Hg2Cd2MgTe5 [Imm2, orthorhombic], (010) slab, film thickness 9.2 Å / r2SCAN / E_surf 0.23 J/m²
Al2Cu2Ni [Cm, monoclinic], (010) slab, film thickness 3.5 Å / MACE-MPA-0 (machine-learned potential) / E_surf 1.53 J/m²
L10 RhV, (110) slab, film thickness 21.0 Å / SevenNet-0 (machine-learned potential) / E_surf 2.40 J/m²
Ir5Ti4Sc [P4/mmm, tetragonal], (101) slab, film thickness 8.7 Å / PET-OMAD-S (machine-learned potential) / E_surf 2.54 J/m²
PtRuTa2 [I4/mmm, tetragonal], (100) slab, film thickness 4.0 Å / r2SCAN / E_surf 2.80 J/m²
BiScSe [P4/nmm, tetragonal], (110) slab, film thickness 10.8 Å / PBEsol / E_surf 0.44 J/m²
Sc2Se [Pnma, orthorhombic], (100) slab, film thickness 10.8 Å / PET-OMat-S (machine-learned potential) / E_surf 0.80 J/m²
InPdPtLa [P-6m2, hexagonal], (11-20) slab, film thickness 4.6 Å / r2SCAN+SOC (remark: doubtful: it includes the strain energy of another functional's geometry) / E_surf 1.05 J/m²
vanadium [Pm-3n, cubic], (001) slab, film thickness 11.2 Å / PBEsol / E_surf 2.86 J/m²; vs measured: V (bcc, Im-3m): mean surface energy 2.5 J/m²
Pu2Ni2Sn [P4/mbm], (100) surface, 7.0 Å film / r2SCAN (remark: not the ground state; doubtful: it includes the strain energy of another functional's geometry) / E_surf 1.14 J/m²
BiIn2IrO8 [Cmmm, orthorhombic], (010) slab, film thickness 10.4 Å / HSE06 (remark: not the ground state) / E_surf 0.54 J/m²
Ga2CuLaMg [I-4m2, tetragonal], (100) slab, film thickness 8.5 Å / PET-OMAD-S (machine-learned potential) / E_surf 0.91 J/m²
ordered In0.75Ga0.25Te [R-3m, rhombohedral], (11-20) slab, film thickness 6.4 Å / PET-MAD-S 1.6 (machine-learned potential) / E_surf 0.35 J/m²
In3PdCa3Ge2 [P-62m, hexagonal], (10-10) slab, film thickness 18.9 Å / PET-OMat-S (machine-learned potential) / E_surf 0.77 J/m²
InAg2 [Pnma, orthorhombic], (100) slab, film thickness 11.9 Å / MACE-MPA-0 (machine-learned potential) / E_surf 0.64 J/m²
Hg4PbSe5 [Imm2, orthorhombic], (100) slab, film thickness 6.6 Å / LDA (remark: doubtful: it includes the strain energy of another functional's geometry) / E_surf 0.39 J/m²
AlGaAu2Ca [P4/nmm, tetragonal], (100) slab, film thickness 4.3 Å / r2SCAN / E_surf 0.92 J/m²
ordered CdS0.25Se0.75 [C2/m, monoclinic], (010) slab, film thickness 3.9 Å / r2SCAN / E_surf 0.43 J/m²
Zn2Mg2S3Te [Cm, monoclinic], (010) slab, film thickness 8.0 Å / PBEsol / E_surf 0.39 J/m²
Ga2InP3 [C2, monoclinic], (100) slab, film thickness 17.7 Å / r2SCAN / E_surf 0.82 J/m²
Fe8Si [I4/mmm, tetragonal], (100) slab, film thickness 10.9 Å / rMS-RPBEl (remark: doubtful: it includes the strain energy of another functional's geometry) / E_surf 2.41 J/m²
PbHfSr2O6 [P2_1/c, monoclinic], (010) slab, film thickness 11.8 Å / HISS (remark: doubtful: it includes the strain energy of another functional's geometry) / E_surf 1.25 J/m²
Sr6GeN2 [C2/m, monoclinic], (010) slab, film thickness 5.3 Å / r2SCAN+D3(BJ) / E_surf 0.45 J/m²
Cr2W [P6_3/mmc, hexagonal], (10-10) slab, film thickness 8.2 Å / PET-OMat-S (machine-learned potential) / E_surf 3.20 J/m²
LaMg5Sr4 [P4/mmm, tetragonal], (101) slab, film thickness 12.0 Å / rMS-RPBEl (remark: doubtful: it includes the strain energy of another functional's geometry) / E_surf 0.62 J/m²
AgMgSr6 [I4/mmm, tetragonal], (100) slab, film thickness 5.7 Å / HSE06 (remark: doubtful: it includes the strain energy of another functional's geometry) / E_surf 0.36 J/m²
InMnTi2 [P4/mmm, tetragonal], (110) slab, film thickness 8.5 Å / PBEsol / E_surf 1.88 J/m²
Mo3V2Nb4 [P-3m1, trigonal], (0001) slab, film thickness 16.3 Å / MS-B86bl (remark: doubtful: it includes the strain energy of another functional's geometry) / E_surf 3.02 J/m²
Mo2WNb [F-43m, cubic], (110) slab, film thickness 6.7 Å / r2SCAN+SOC / E_surf 3.15 J/m²
CuNiSr2P2 [P-6m2, hexagonal], (11-20) slab, film thickness 9.9 Å / PBEsol / E_surf 1.13 J/m²
TaCa3N3 [Cmcm, orthorhombic], (001) slab, film thickness 10.2 Å / r2SCAN / E_surf 0.84 J/m²
Rb4KF5 [I4/m], (110) surface, 12.4 Å film / PBEsol / E_surf 0.27 J/m²